DFT results

[r2SCAN+rVV10] Hg2TlBr5 in No. 11: shear modulus = 4 GPa, modulus of elasticity = 11 GPa
[DFT (PBE)] A15 V3Ir in Pm-3n: shear modulus = 123.5 GPa, modulus of elasticity = 316 GPa
[DFT (r2SCAN)] Heusler GaTaNi2: shear modulus = 50 GPa, modulus of elasticity = 140 GPa
[DFT (PBE)] CuBe3 in P63/mmc: shear modulus = 81 GPa, modulus of elasticity = 203 GPa
[DFT (r2SCAN)] NiZr2SiP in No. 194: shear modulus = 76.9 GPa, modulus of elasticity = 198 GPa
[r2SCAN+U] Pa2CoO6 in No. 60: shear modulus = 73 GPa, modulus of elasticity = 195 GPa
[r2SCAN+rVV10] Ag17Te2 in No. 2: shear modulus = 24 GPa, modulus of elasticity = 65 GPa
[DFT (PBE)] Zr2BS in P63/mmc: shear modulus = 101.5 GPa, modulus of elasticity = 246 GPa
[r2SCAN+rVV10] hessite (silver(I) telluride), nonmagnetic calculation: shear modulus = 12.4 GPa, modulus of elasticity = 34.3 GPa
[DFT (PBE)] GaPd2Dy in No. 194: shear modulus = 35.7 GPa, modulus of elasticity = 96 GPa
[r2SCAN+U] MnFeO4H in No. 6: shear modulus = 114 GPa, modulus of elasticity = 283 GPa
[DFT (r2SCAN)] antiperovskite PtMn3N: shear modulus = 86.4 GPa, modulus of elasticity = 215 GPa